DFT results

Crystal, System, Theory, Remark, Transition level above valence band (+2/+1) [eV], Transition level below conduction band (+2/+1) [eV], Transition level above valence band (+1/0) [eV], Transition level below conduction band (+1/0) [eV]
normal spinel MgAl₂O₄, Se at the O position, r²SCAN with HSE06 band edges, the host's gap may be too narrow, 1.65, 5.53, 2.30, 4.88